CCHCHCHC on O/Ru(0001) at an O precoverage of 9.8 atoms/nm², slab area 1.02 × 10⁻¹⁴ cm² per cell; optB88-vdW//rev-vdW-DF2 (remark: the same calculation in rev-vdW-DF2 missed its lab check on clean surfaces); ΔEf [CH₄(g)/H₂(g) reference]: 5.54 eV; ΔE_ads relative to the clean surface (positive = weaker adsorption): 1.59 eV
NH2 adsorbed on Mo(321) precovered with 9.0 C per nm², 1.11 nm² cell; rev-vdW-DF2 (remark: this method missed its lab check on clean surfaces; the surface itself rearranges; the layer rearranges into a higher form than its reference, and a lower one may exist; the search may have missed a lower arrangement of the layer; may include a further rebuilding of the surface); ΔEf [NH₃(g)/H₂(g) reference]: -1.37 eV; ΔE_ads relative to the clean surface (positive = weaker adsorption): 0.35 eV
CH on I/Rh(111) at an I precoverage of 4.0 atoms/nm², slab area 1.01 × 10⁻¹⁴ cm² per cell; rev-vdW-DF2 (remark: this method missed its lab check on clean surfaces); ΔEf [CH₄(g)/H₂(g) reference]: 0.89 eV; ΔE_ads relative to the clean surface (positive = weaker adsorption): 0.30 eV
interstitial Cl in amorphous InGaZnO4, at a site where it rests at charge -1 as a chloride ion, with Cl bonded to In at 2.58 Å, Fermi level at the conduction band minimum, against ½Cl2; HSE (remark: a learned potential made the glass; not checked against measurements; one site in one model); ΔEf (charge -1): -1.29 eV